Computed values

Mg-doped antipolar orthorhombic Pbca Hf₀.₅Zr₀.₅O₂ with 3.12% Mg on the cation sites and 1.56% charge-compensating O vacancies on the O sites (on a (001) polar-phase template at +1% epitaxial strain, in its own energetically favored orientation, one Zr₁₆Hf₁₅MgO₆₃ quasirandom configuration) was studied in r2SCAN (remark: not checked against measurements), where its shortest edge of the pseudocubic cell equals 4.994 Å, its middle edge of the pseudocubic cell equals 5.100 Å and its longest edge of the pseudocubic cell equals 5.310 Å.

Within r2SCAN+rVV10, antipolar orthorhombic (Pbca) HfO₂ doped with 12.5 cat.% Ti (on a (001) polar-phase template at 0% epitaxial strain, in its own energetically favored orientation, one Hf₂₈Ti₄O₆₄ quasirandom configuration) (remark: not checked against measurements) is found to have a shortest edge of the pseudocubic cell of 4.978 Å, a middle edge of the pseudocubic cell of 5.002 Å and a longest edge of the pseudocubic cell of 5.212 Å.

Within r2SCAN+rVV10, Sc/H co-doped o-HfO₂ (nonpolar Pbcn, Sc on 6.25% of cation sites, H on 3.12% of anion sites) (σ = 0, single SQS configuration, Hf₃₀Sc₂O₆₂H₂) (remark: not checked against measurements) is found to have a shortest edge of the pseudocubic cell of 4.902 Å, a middle edge of the pseudocubic cell of 5.203 Å and a longest edge of the pseudocubic cell of 5.703 Å.

P21/c Hf₀.₇₅Zr₀.₂₅O₂ with 3.12% of the cations replaced by Ti (σ = 0, single SQS configuration, Hf₂₃Zr₈TiO₆₄) was studied in r2SCAN+rVV10 (remark: not checked against measurements), where its shortest edge of the pseudocubic cell equals 5.091 Å, its middle edge of the pseudocubic cell equals 5.187 Å and its longest edge of the pseudocubic cell equals 5.263 Å.

Within LDA, polar orthorhombic HfO₂ (space group 29) with cation-site Y at 6.25% and compensating O vacancies on 1.56% of the O sublattice (on a (001) polar-phase template at 0% epitaxial strain, in its own energetically favored orientation, one Hf₃₀Y₂O₆₃ quasirandom configuration) (remark: not checked against measurements) is found to have a shortest edge of the pseudocubic cell of 4.993 Å, a middle edge of the pseudocubic cell of 5.026 Å and a longest edge of the pseudocubic cell of 5.194 Å.

antipolar orthorhombic Pbca ZrO₂ (epitaxially strained to the (011) plane of the polar phase at -2% biaxial strain, in its own lowest-energy orientation) was studied in PBEsol (remark: not checked against measurements), where its shortest edge of the pseudocubic cell equals 5.031 Å, its middle edge of the pseudocubic cell equals 5.063 Å and its longest edge of the pseudocubic cell equals 5.152 Å.